GGA-PBEsol gives Ni2AsS (P-6m2, #187) a magnetic moment per atom of 0.0 μB per atom.
HSE06 hybrid DFT gives K3Na2LiAsP17 (P1, #1) an E_form of -0.4 eV/atom.
HSE06 hybrid DFT gives BaAs2O6 (P63/mcm) (temperature: 300) a BTE-predicted c-direction phonon thermal conductivity κ_ph at room temperature in HSE06 of 6.25 W m-1 K-1.
isotropic Eliashberg theory in r2SCAN gives ZrNb2 (P63/mmc, #194) a superconducting critical temperature T_c (isotropic Migdal–Eliashberg, r2SCAN, with any spin–orbit coupling correction) of 7.4 K.
r2SCAN meta-GGA gives a HoScHg(100) slab (Pnma, #62) a surface energy per unit area of 1.3 J/m2.
r2SCAN meta-GGA predicts that a TbInF4(001) slab (Cm, #8) (remark: may be polar) has a surface energy per unit area of 1.6 J/m2.
r2SCAN meta-GGA predicts that MoGaAl4 (C2221, #20) has an E_form of -0.2 eV/atom.
r2SCAN+rVV10 gives Ge4O3F9 (R3, #146) a highest Drude plasma frequency along any direction of 0.28 eV.
MPB, on r2SCAN with the gap of HSE06 gives La4HfTiNb2O6N6 (P1, #1) (gap: HSE06, wavelength: 633, height: 127) a smallest centre-to-centre separation of a waveguide pair at λ = 633 nm of 582 nm.
r2SCAN meta-GGA predicts that a ScAgSn(331) slab (F-43m, #216) has a surface energy per unit area of 1.4 J/m2.
r2SCAN+rVV10 gives NaLiPbSnBi6 (R3m, #160) a volume per atom of 32 Å³/atom.
r2SCAN+U gives Y2CrTaO7 (Imma, #74) a bulk elastic modulus of 195 GPa.
r2SCAN+rVV10 predicts that Tl2SrPbSi2Te6 (P-31c, #163) has an E_form of -0.6 eV/atom.
r2SCAN+U gives W3Si2O13 (P-1, #2) (remark: without LO-TO splitting) a maximum zone-center phonon frequency (no LO-TO splitting) of 1220 1/cm.
r2SCAN+rVV10 gives a rhombohedral Sb(02-21) slab (R-3m, #166) a surface energy per unit area of 0.4 J/m2.
r2SCAN meta-GGA predicts that MgIrIn2 (Fm-3m) has a magnetic moment per atom of 0.0 μB per atom.
HSE06 hybrid DFT predicts that In4Ta4O3(CN2)F16 (I4mm) (no spin) has a calculated band gap of 4.1 eV.
r2SCAN meta-GGA predicts that TlBa6Zr6TaO21 (R-3, #148) has a theoretical density of 6.78 g/cm^3, an E_hull (compound itself excluded from the hull) of -4 meV atom⁻¹ and an E_coh of 6.76 eV/atom.
r2SCAN meta-GGA predicts that tetragonal RbTaO3 has a r2SCAN-calculated ε_inf of 4.79.
r2SCAN meta-GGA gives Ti3MoC4 (R-3m) a volume per atom of 10 Å³/atom.
r2SCAN+rVV10 predicts that PtGe2S2 (R-3, #148) has an E_form of -0.4 eV/atom.
AMSET, without screening, in r2SCAN with spin-orbit coupling gives Ba2GeAs2P2 (I212121, #24) (temperature: 600, carriers: electrons, doping: 19) an n-type carrier mobility at 600 K computed with AMSET of 6 cm2/V·s, a S (AMSET, n_e = 10¹⁹ cm⁻³, T = 600 K) of -504 uV/K and a peak n-type thermoelectric power factor S²σ at 600 K from AMSET of 12.5 μW/(cm K²).
r2SCAN+U predicts that Zn7NiO8 (R3m) has a bulk elastic modulus of 148 GPa.
r2SCAN+U gives TlCuO (R-3c) a magnetic moment per atom of 0.0 μB per atom.